Calculated properties

orthorhombic ErOF (erbium oxide fluoride) (Pnma) / DFT-r2SCAN / density 9.49 g/cm³ / energy above competing phases 50 meV/atom; vs lab value: ErOF (phase not stated): density 8.65 g/cm³
hexagonal ordered Mg0.25Zn0.75O (P6_3mc) / DFT-r2SCAN / density 5.00 g/cm³ / energy above competing phases 24 meV/atom / cohesive energy 4.13 eV/atom
hexagonal Ge7Nb3N12 (P6_3/mcm) / DFT-r2SCAN / density 5.78 g/cm³ / energy above competing phases 176 meV/atom / cohesive energy 5.04 eV/atom / states at Fermi level 0.15 per eV per atom
RaThSbS (P4/nmm) / r2SCAN+rVV10 / density 7.65 g/cm³ / energy above competing phases 52 meV/atom / cohesive energy 5.11 eV/atom / states at Fermi level 0.36 per eV per atom
orthorhombic Tl2WO4 (thallous tungstate) (Pnma) / DFT-r2SCAN / density 7.65 g/cm³ / energy above competing phases 10 meV/atom / cohesive energy 5.09 eV/atom; vs lab value: Tl2WO4 (hexagonal): density 7.854 g/cm³
orthorhombic PaVO5 (Pma2) / DFT-r2SCAN / density 6.37 g/cm³ / energy above competing phases -30 meV/atom / cohesive energy 6.77 eV/atom
monoclinic RbLiHfO3 (C2/c) / DFT-r2SCAN / density 5.89 g/cm³ / energy above competing phases 57 meV/atom / cohesive energy 5.66 eV/atom
orthorhombic K3Au2In5 (Ibam) / DFT-r2SCAN / density 5.94 g/cm³ / energy above competing phases 41 meV/atom / cohesive energy 2.43 eV/atom / states at Fermi level 0.44 per eV per atom